Computed values

Q: What does DD-r2SCANH give for O6 Pb1 Sc2 Sn1 in No. 146 (biaxial ε∥ = +2%, (0001) plane)?
A: The calculated lowest direct bandgap is 4.098 eV.

Task: estimate the HSE06 result for Cd3 Se2 Te1 in No. 156 (biaxial ε∥ = +1.5%, (0001) plane).
Answer: calculated lowest direct bandgap 1.019 eV, strain energy Es 3.376 meV per atom and mean in-plane stress σ∥ (positive = tensile) 1.146 GPa

Q: What does HSE06 give for Cd4 Se1 Te5 Zn2 in No. 156 (+3% biaxial strain parallel to (0001), zero out-of-plane strain)?
A: The calculated lowest direct bandgap is 1.265 eV, the strain energy Es is 16.80 meV per atom and the mean in-plane stress σ∥ (positive = tensile) is 2.615 GPa.

Task: estimate the CAM-B3LYP result for Mg2 S1 Te4 Zn3 in No. 160 (biaxial ε∥ = +1.5%, (11-20) plane).
Answer: calculated lowest direct bandgap 4.405 eV

Task: estimate the PBEsol result for Ba1 O5 Sr4 in No. 139.
Answer: calculated lowest direct bandgap 2.084 eV

Q: What does LDA give for Al2 In3 N5 in No. 44?
A: The calculated lowest direct bandgap is 0.856 eV.
As measured, Al0.40In0.60N (alloy, P63mc) has an optical gap of 2.3 eV (film, 298 K, apparent gap, high residual carrier concentration, optical transmittance).

Task: estimate the PBEsol result for Al2 N5 Sc3 in No. 166 (biaxial ε∥ = +3%, (0001) plane).
Answer: calculated lowest direct bandgap 1.685 eV

Q: What does DD-RSH-CAM give for Zn2Ga3AlO8 in R-3m (+1.5% biaxial strain in the (0001) plane)?
A: The calculated lowest direct bandgap is 6.279 eV.